DFT results

At the DFT-HSE06 level, a hafnium–oxygen divacancy (Va$_{Hf}$–Va$_{O}$) in ferroelectric orthorhombic HfO$_2$ (ground-state configuration in each charge state) (remark: not checked against measurements) shows a relaxation volume (charge -2, Fermi level at the valence band top) of 6.2 Å³, a relaxation volume (charge -2, Fermi level at the conduction band bottom) of 3.4 Å³, a slope of the formation energy with tensile biaxial strain in the (001) plane (charge -2, Fermi level at the valence band top) of -19 meV/% and a slope of the formation energy with tensile strain under uniaxial stress along [100] (charge -2, Fermi level at the valence band top) of 16 meV/%.

According to ωB97X-D3(BJ), gaseous Sn(SH)⁻ (triplet, anion of: (sulfanyl)tin) has a Sn-S distance of 2.549 Å.

According to DFT-r2SCAN, migration of O atoms along the symmetric Σ7 [$\bar{1}$11] tilt grain boundary on the (321) plane in fcc Rh (remark: this method missed its lab check) has an activation energy including any defect formation (along [-111]) of 0.53 eV, an activation energy including any defect formation (along [1-45]) of 0.89 eV, an activation energy in the easiest direction minus the bulk's of -1.00 eV and an activation energy in the easiest direction minus the bulk's, plus the segregation energy of -1.99 eV.

According to DFT-r2SCAN, a Zn atom (bonded to 4 O; 3.62 Å from the defect) at an O vacancy holding one H (charge +1; as H on metal; the missing O was bonded to 4 Zn; nearest metals Zn at 2.0 Å, Zn at 2.0 Å, Zn at 2.0 Å, Zn at 3.0 Å and Zn at 3.4 Å) in amorphous 1:1:4 indium-gallium-zinc oxide (remark: such values missed their lab check; a learned potential made the glass) has a quadrupole coupling C_Q of ⁶⁷Zn of -17.8 MHz and a field-gradient asymmetry η of 0.57.

At the DFT-r2SCAN level, V_O with added H near the a-SiO$_2$/a-InGaZnO$_4$ interface (a-SiO$_2$ side of interface 1, d = 5.6 Å) (remark: one site in one model; not checked against measurements) shows a binding energy (positive if bound) relative to interstitial H 4.1 Å into the amorphous SiO2 (Fermi level at the CBM of amorphous InGaZnO4) of 1.16 eV.

At the DFT-r2SCAN level, a Zn atom (neighbours O at 1.85, 1.88 and 1.93 Å; nearest metal Ga at 2.78 Å; 2.17 Å from the defect) at an O vacancy (charge +1; the missing O was bonded to 1 In and 2 Zn; nearest metals In at 2.0 Å, Zn at 2.1 Å, Zn at 2.2 Å, In at 3.3 Å and Ga at 3.5 Å) in amorphous 3:1:2 indium-gallium-zinc oxide (remark: a learned potential made the glass; this form is never the stable one in HSE06) shows a net s spin on the atom (in its PAW sphere) of 0.003 electrons, a net p spin on the atom (in its PAW sphere) of 0.011 electrons and a net d spin on the atom (in its PAW sphere) of 0.010 electrons.

At the HSE06 ΔSCF level, an N atom (bonded to 3 Si at 1.69 to 2.14 Å; 2.7 Å from the defect's centre; 3.4 Å into the amorphous Si3N4 from the interface at the Ga face (0001) of GaN) at an N vacancy (charge -1; 3.7 Å into the amorphous Si3N4 from the interface at the Ga face (0001) of GaN) in a stack of Si$_3$N$_4$/GaN (polar faces) (remark: atoms' shifts narrowly missed their lab check; one small model of the interface; includes a wider rearrangement of the stack; atoms move off their sites; not converged with the cell's size) shows a core-level N 1s binding-energy shift (relative to the same atom without the defect) of -1.53 eV.

At the DFT-r2SCAN level, GaN in the NaCl (B1) structure containing 12.5% zinc and 12.5% titanium on the metal sites (no applied stress, one SQS realization with cell contents Ga$_{36}$Zn$_6$Ti$_6$N$_{48}$) (remark: the same calculation in r2SCAN+rVV10 missed its lab check) shows an energy relative to the wurtzite phase of 689.4 meV per formula unit.

At the r2SCAN+rVV10//rev-vdW-DF2 level, CH$_3$OH* → CH$_2$OH* + H* on Al/Rh-terminated RhAl(110) (remark: not checked against measurements) shows a reaction energy (each species adsorbed separately) of -0.08 eV.

At the r2SCAN+rVV10 level, the etch step (*Ge)(*GeH)(*Si)SiF + HF(g) + H2O(g) → (*Ge)(*GeH)SiF2 + *SiH + H2O(g) (HF breaking the Si-Si back bond, with H2O as the proton's relay) on (100)-oriented Si$_{0.5}$Ge$_{0.5}$ with a 2×1 surface whose dimer atoms each carry one H (reactant geometry at Si: r(Si–F) = 1.61, r(Si–Si) = 2.36, r(Si–Ge) = 2.40 and 2.46 Å, scissile bond 2.36 Å, A$_{cell}$ = 1.22 nm²) (remark: one random arrangement of the alloy) shows a change in the cell's outward dipole (after the step, with any gaseous product gone, from the surface before the step) of -0.09 e Å.

According to r2SCAN + defect scattering theory, substitutional Mn (Mn$_{Au}$) in Au (Fm$\bar{3}$m, no. 225) (remark: the functionals differ widely) has a residual resistivity in the dilute limit of 2.27 μΩ cm per at.%.

At the harmonic transition-state theory on RPBE//rev-vdW-DF2 level, the reaction HN(CH3)2* → N(CH3)2* + H* on Si-terminated C54-TiSi2(111) shows a log10 of the forward rate constant in s⁻¹ (200 °C) of 3.2, a log10 of the forward rate constant in s⁻¹ (300 °C) of 4.9, a log10 of the forward rate constant in s⁻¹ (400 °C) of 6.0, a log10 of the backward rate constant in s⁻¹ (300 °C, per site at unit coverages) of 5.8 and a log10 of the reaction probability per collision from the gas (300 °C) of -9.5.

At the r2SCAN on HSE06 geometries level, Pt on Si's site next to interstitial C in diamond cubic Si (Fd-3m) (charge -1, spin 1/2, about Cs symmetry, nucleus: Si with 1 C at 1.87 Å, 3 Si at 2.30 to 2.51 Å and 1 Pt at 2.40 Å, 1.87 Å from the atom with the most spin, mean of 2 alike) shows a net spin on the atom (in its Voronoi cell) of 0.004 electrons.

According to DFT-r2SCAN, the Σ3 (55-7)/(-1-13)[1-10] asymmetric tilt grain boundary in fcc Ag (remark: may depend on the cell's size) has a shortest Ag-Ag distance of 2.75 Å.

At the a mean-field microkinetic model on optB88-vdW//rev-vdW-DF2 (worse than guessing on published processes) level, thermal ALD of Ru on Ru(10-15) from Ru(C2H5)Cp(CO)2, then O2, then H2 (doses: 10 Pa for 2 s then 100 Pa for 10 s then 100 Pa for 10 s, with 5 s purges) (remark: this model missed its lab check; every site acts as a step edge in the model; the precursor already loosens a ligand as it lands; the model has no sink for the precursor's carbon, so any that stays limits growth; self-limited growth) shows a net Ru growth per cycle (200 °C) of 2.9 atoms/nm², a net Ru growth per cycle (300 °C) of 2.8 atoms/nm² and a net Ru growth per cycle (400 °C) of 2.7 atoms/nm².

According to rev-vdW-DF2 on r2SCAN+rVV10 geometries, the reaction Si-O + H2 → Si-H + H-O of one molecule with one Si-O bond in amorphous Si$_{36}$O$_{75}$H$_6$ cell representing SiO$_2$ with one OH per six silicon atoms (one representative site, d(Si–O) = 1.61 Å, ∠Si–O–Si = 134°, attacked Si bound to 4 O, leaving O to 2 Si) (remark: not checked against measurements; the glass is a bond-switching model) has an energy of the molecule beside the bond before it reacts (relative to the free gas and the empty glass) of -0.15 eV.

According to PBEsol ΔSCF on r2SCAN geometries, an Al–C defect pair (Al$_{Si}$–C$_{O}$) in alpha-quartz SiO$_2$ (charge +3, atom: Al with 4 O at 1.67 to 1.94 Å and 1 Si at 2.63 Å, part of the defect) (remark: such values missed their lab check, which had only other elements) has a core-level Al 2p binding-energy shift (relative to Al on Si's site at charge -1) of 5.21 eV.

According to DFT-HSE06, polar orthorhombic (Pca21) ZrO2 with K on 6.25% of the cation sites and compensating vacancies on 4.69% of the O sites (stress-free, one quasi-random Zr30K2O61 cell, single domain, axis 1 the long one and 3 along the polarization as counted from fluorite) (remark: not checked against measurements; a more distorted form of the stress-free polar phase is lower) has a piezoelectric constant d33 of -0.7 pm/V, a piezoelectric constant d31 of -3.0 pm/V, a piezoelectric constant d32 of -4.4 pm/V, a piezoelectric constant d15 of -4.2 pm/V, a piezoelectric constant d24 of 5.5 pm/V and a piezoelectric constant d33,f of a clamped film (along c) of -3.04 pm/V.

At the rev-vdW-DF2 level, subsurface H_i in W(110) (1.8 H/nm², most stable site at a depth of 2.15–4.3 Å) shows a vibrational frequency of H in the fixed host (lowest of three modes) of 1139 cm⁻¹, a vibrational frequency of H in the fixed host (middle of three modes) of 1520 cm⁻¹ and a vibrational frequency of H in the fixed host (highest of three modes) of 1530 cm⁻¹.

At the HSE06 on r2SCAN geometries level, a Zn atom (bonded to 4 O; 3.66 Å from the defect) at interstitial H (charge +1; as a hydroxyl; nearest metals Ga at 2.3 Å, Ga at 2.5 Å, In at 3.2 Å, Ga at 3.4 Å and In at 3.5 Å) in non-crystalline InGaZnO$_4$ formed by cooling at 270 kelvin per picosecond (remark: such values missed their lab check; a learned potential made the glass; includes a lasting rearrangement of the glass) shows a quadrupole coupling C_Q of ⁶⁷Zn of 19.2 MHz.

According to ωB97M-V//ωB97X-D3(BJ), gaseous ZrCl3(OH2) (name: aquatrichlorozirconium) (remark: not checked against measurements) has an adiabatic ionization energy of 6.46 eV.

At the rev-vdW-DF2 level, XeF$_2$ over Ir(111) partly covered by a (2×2) O adlayer of one-quarter monolayer in fcc threefold hollows (not dissociated, surface concentration 0.98E14 cm-2) (remark: not checked against measurements; at best metastable, as a reacted form is lower in r2SCAN+rVV10) shows an adsorption energy (negative if bound) of -0.32 eV.

At the HSE06 on r2SCAN+rVV10 geometries level, P42/nmc ZrO$_2$ containing 6.25 cation% La, 6.25 cation% Y and compensating vacancies on 3.12% of O sites (no applied stress, one SQS realization with cell contents Zr$_{28}$La$_2$Y$_2$O$_{62}$) (remark: the same calculation in r2SCAN+rVV10 missed its lab check; the polar phase is strongly distorted) shows an energy relative to the polar Pca21 phase of -25.6 meV per formula unit.

At the RPBE level, the Si vacancy on Ni/Si-terminated δ-Ni2Si(101) (without reconstruction, thermodynamically most stable termination) (remark: the same calculation in r2SCAN missed its lab check on pure metals' adatoms) shows a migration barrier (along [010]) of 1.42 eV and an activation energy of diffusion, formation plus migration (along [010], stoichiometric crystal at 300 °C) of 2.12 eV.